DFT results

formula & space group & case & functional & Ga-Sb bond length (most elongated bond of this type) under a shear strain of 17.5% [Å] & Ga-Sb bond length (most elongated bond of this type) under a shear strain of 21% [Å] & Ga-Sb bond length (most elongated bond of this type) under a shear strain of 24.5% [Å] & Ga-Sb bond length (most elongated bond of this type) under a shear strain of 28% [Å] & Ga-Sb bond length (most elongated bond of this type) under a shear strain of 31.5% [Å] & Ga-Sb bond length (most elongated bond of this type) under a shear strain of 35% [Å] \\
\hline
gallium antimonide & F-43m, cubic & in shear on (110) along [1-10], other stresses relaxed & r²SCAN & 2.673 & 2.680 & 2.684 & 2.690 & 2.696 & 2.702 \\